Computed values

* trigonal ThMoO₄(TeO₃) (P3m1): r²SCAN+D4 net magnetization 0.0 Bohr magnetons per atom
* orthorhombic Y₂Ga₃ (Cmcm): r²SCAN maximum on-site magnetic moment 0.10 Bohr magnetons, μ_0M_s 0.03 T, absolute spin polarisation at the Fermi level 11 %, energetic preference for ferromagnetism over the lowest-lying alternative ordering 9 meV per magnetic atom
* orthorhombic PbEu₃Te₄ (Pmmm): r²SCAN+rVV10 ΔHf -1.6 eV per atom
* ScCo3Al2 (P-3m1): PBE ΔHf -0.5 eV per atom
* Cs2InGaH4 (P21/m), gap: HSE06, wavelength: 589, thickness: 500: r²SCAN with independent particles and HSE06's gap, where absorption reaches 1 per μm (remark: by direct transitions alone, 0.05 eV above the indirect gap) absorption onset (α = 1 μm⁻¹) 1.10 eV
* rhombohedral Ca₃Cu₇Al₂ (R-3m): r²SCAN calculated density 5.19 g/cm^3, cohesive energy (E_coh) 3.58 eV per atom, density of states at the Fermi level 0.38 per eV per atom
* rhombohedral BiFeO3 (R3c): HSE06+D3 net magnetization 0.0 Bohr magnetons per atom [experimental value: BiFeO3 (perovskite): saturation moment per atom 0.01 μB (in a saturating field, 5 K, weak ferromagnetism of canted antiferromagnet, epitaxial film, SQUID magnetometry)]
* tetragonal Pd₅SbP (P4/mmm): r²SCAN cell volume per atom 16 A^3/atom
* monoclinic NiPtSi₂S₂ (P2₁): r²SCAN cell volume per atom 15 A^3/atom
* Ca2B6O11 (C2): PBE calculated band gap 5.5 eV
* hexagonal CsS (P-62m): HSE06 calculated band gap 2.6 eV
* SrCN2 (I4/mcm): r²SCAN ΔHf -1.0 eV per atom [experimental value: SrCN2 (phase not stated): formation enthalpy -72.5 kcal/mol (298 K)]
* monoclinic Na₃VCl₆ (P2₁/c): r²SCAN calculated density 2.46 g/cm^3, ΔE vs. competing phases 8 meV per atom, cohesive energy (E_coh) 3.47 eV per atom
* trigonal As₃O₃Br₃ (P-31m): r²SCAN+D4 net magnetization 0.0 Bohr magnetons per atom
* Ac2CoMnO6 (C2/m), element: Mn: PBEsol+U+V (U and V by linear response) maximum local magnetic moment (PBEsol+U+V) 2.95 Bohr magnetons
* tetragonal HoOBr (holmium oxybromide) (P4/nmm): HSE06 (remark: 4f levels left out) calculated minimum vertical gap between the valence and conduction bands 5.59 eV
* orthorhombic ZrVW (Cmcm): PBE B0 179 GPa
* tetragonal KNaLaNbO₅ (P4/nmm): r²SCAN+rVV10 B0 83 GPa
* LaNi2Zn3 (P6/mmm): PBE calculated density 7.54 g/cm^3, ΔE vs. competing phases -9 meV per atom, cohesive energy (E_coh) 3.21 eV per atom, density of states at the Fermi level 0.73 per eV per atom
* monoclinic CsNa₂FeAs₂ (C2/m): r²SCAN cell volume per atom 27 A^3/atom
* CsRb2LaF6 (R3): r²SCAN calculated density 3.94 g/cm^3, cohesive energy (E_coh) 4.65 eV per atom
* monoclinic CdZnPN₃ (P2₁): HSEsol calculated band gap 3.1 eV
* orthorhombic Ta₄V₂Ni₃Si₃ (Amm2): r²SCAN cell volume per atom 14 A^3/atom
* triclinic Cr₂O₃F (P1): r²SCAN+U maximum on-site magnetic moment 2.27 Bohr magnetons, μ_0M_s 0.98 T, absolute spin polarisation at the Fermi level 100 %, energetic preference for ferromagnetism over the lowest-lying alternative ordering 20 meV per magnetic atom
* monoclinic RbCuFe₂O₄ (P2₁): r²SCAN cell volume per atom 16 A^3/atom
* tetragonal Ba₃NiS₅ (I4/mcm): r²SCAN net magnetization 0.2 Bohr magnetons per atom
* monoclinic PbS (lead sulfide) (P2₁/m): r²SCAN calculated density 3.45 g/cm^3, ΔE vs. competing phases 130 meV per atom, cohesive energy (E_coh) 3.42 eV per atom [experimental value: PbS (Fm-3m): density 7.61 g/cm³ (298 K), cohesive energy 574.2 kJ/mol (298 K)]
* orthorhombic Cs₂CaICl₃ (Cmcm): r²SCAN+rVV10 cell volume per atom 37 A^3/atom
* triclinic Li₂Cr₅O₇ (P-1): r²SCAN+U calculated density 4.75 g/cm^3, ΔE vs. competing phases 138 meV per atom
* tetragonal SrRuRhSi₂ (I-4m2): r²SCAN ΔHf -0.9 eV per atom
* hexagonal Zr₅GeSb₃ (P6₃/mcm): r²SCAN ΔHf -0.9 eV per atom
* CsTlCl4 (I41/a): r²SCAN calculated density 3.59 g/cm^3, ΔE vs. competing phases 22 meV per atom, cohesive energy (E_coh) 2.72 eV per atom